{"formula": "Co2NiAl", "sg": "I4/mmm", "xc": "vdW-DF-cx", "DOS near E_F (about ±0.4 eV) [states/eV per atom]": 1.216, "spin polarisation near the Fermi level [%]": -58.74, "largest single-site spin moment (m_max) [μB]": 1.200}
{"formula": "AgKBr₂(101̄0) slab", "sg": "#164", "case": "14.7 Å thin film", "xc": "HSE06@PBE", "calculated min. direct gap [eV]": 3.438}
{"formula": "Mn6SnBi", "sg": "P-6m2", "case": "neutral Mn vacancy (12-fold site), 24-atom cell", "xc": "DFT-PBE", "DOS near E_F (about ±0.4 eV) [states/eV per atom]": 0.984, "spin polarisation near the Fermi level [%]": 16.34, "net spin magnetization integrated over the cell [μB]": 31.83, "largest single-site spin moment (m_max) [μB]": 2.747}
{"formula": "GaInS₂", "sg": "#160", "case": "atomically thin sheet, 1-layer", "xc": "HSE06@PBE", "remark": "doubtful", "valence band maximum below the vacuum level [eV]": 6.73}